r²SCAN+rVV10 predicts that a C atom (bonded to H and 2 C; one of 3 alike) of intact adsorbed pyridine on amorphous InGaZnO4 with 6.9 OH per nm² (coverage 0.86 per nm²) (remark: one small patch, and a learned potential made the glass; the surface is metastable, as it has a lower form; a bond of the surface opens) has a bond length C-H of 1.08 Å, a shortest bond length C-C of 1.38 Å, a longest bond length C-C of 1.39 Å and a height above the adsorbate-free surface's top heavy atom of 1.9 Å.

r²SCAN+rVV10 predicts that a C atom (bonded to 3 H and N; one of 2 alike) of intact adsorbed SiMe3(NMe2) on clean α-Al2O3(0001) (coverage 0.73 per nm²) has a bond length C-H of 1.09 Å, a bond length C-N of 1.49 Å and a height above the adsorbate-free surface's top heavy atom of 2.7 Å.

r²SCAN+rVV10 gives a C atom (in CH3; bonded to 3 H, and to O of the surface) of reacted AlMeCl2 (split into AlCl2 (on Ir and O) and CH3 (on O)) on p(2×2)-O/Ir(111) (0.25 ML, fcc hollow) (coverage 0.98 per nm²) (remark: other products may be lower) a bond length C-H of 1.09 Å, a bond length C-O (to the surface) of 1.43 Å and a height above the adsorbate-free surface's top heavy atom of 1.8 Å.

r²SCAN+rVV10 predicts that a C atom (in C3H6O; bonded to 3 H and C; 0.2 Å above the adsorbate-free surface's top heavy atom) of reacted acetone (inserted into a surface Si-O bond) on dried amorphous SiO2, with strained, exposed Si and 1.4 free OH per nm² (coverage 0.69 per nm²) (remark: one small patch, and a learned potential made the glass; the surface is metastable, as it has a lower form; other products may be lower) has a bond length C-H of 1.09 Å and a bond length C-C of 1.51 Å.

r²SCAN+rVV10 predicts that a C atom (in C3H8HfN; bonded to 2 H, N and C) of the adsorbed product of the step O-H* + (O)2Hf(NEtMe)2* → (O)3Hf(NEtMe)* + HNEtMe (earlier: Hf(NEtMe)4 binds at O-H and loses NEtMe as HNEtMe, then the grafted group loses NEtMe as HNEtMe to another O-H) on hydroxylated monoclinic HfO2(-111) surface (2.3 terminal OH/nm², 2.3 bridging OH/nm²) (coverage 0.76 per nm²) (remark: the product may have lower forms) has a bond length C-H of 1.10 Å, a bond length C-N of 1.45 Å, a bond length C-C of 1.52 Å and a height above the adsorbate-free surface's top heavy atom of 3.1 Å.

r²SCAN+rVV10 predicts that a C atom (in C4H9S; bonded to 3 H and C) of reacted BuSH (split into C4H9S (on Ru) and H (on Ru)) on clean Ru(0001) surface (coverage 0.99 per nm²) (remark: other products may be lower) has a bond length C-H of 1.09 Å, a bond length C-C of 1.52 Å and a height above the adsorbate-free surface's top heavy atom of 3.6 Å.

r²SCAN+rVV10 gives a C atom (bonded to H and 2 C, and to Ru of the surface; one of 4 alike) of intact adsorbed aniline on bare RuAl(110) (coverage 1.00 per nm²) a bond length C-H of 1.08 Å, a shortest bond length C-C of 1.44 Å, a longest bond length C-C of 1.46 Å, a bond length C-Ru (to the surface) of 2.19 Å and a height above the adsorbate-free surface's top heavy atom of 2.2 Å.

r²SCAN+rVV10 gives a C atom (bonded to H and 2 C; one of 3 alike) of intact adsorbed pyridine on bare Si(100), with buckled dimers (p(2×2)) (coverage 0.85 per nm²) a bond length C-H of 1.08 Å, a shortest bond length C-C of 1.38 Å, a longest bond length C-C of 1.39 Å and a height above the adsorbate-free surface's top heavy atom of 3.4 Å.

r²SCAN+rVV10 predicts that a C atom (in CH5InN; bonded to 3 H and In) of the adsorbed product of the step N-InMe2* + NH3 → N-InMe(NH2)* + CH4 (earlier: InMe3 binds at N-H and loses Me as CH4) on (0001) face of beta-Si3N4 bearing 6.0 NH2 and 6.0 NH species per square nanometre (coverage 0.67 per nm²) (remark: the product may have lower forms) has a bond length C-H of 1.09 Å, a bond length C-In of 2.19 Å and a height above the adsorbate-free surface's top heavy atom of 2.3 Å.

r²SCAN+rVV10 gives a C atom (bonded to 3 H and N; one of 2 alike) of intact adsorbed 1,3-dimethylimidazol-2-ylidene on bare TiN(100) surface (coverage 0.86 per nm²) a bond length C-H of 1.09 Å, a bond length C-N of 1.45 Å and a height above the adsorbate-free surface's top heavy atom of 2.8 Å.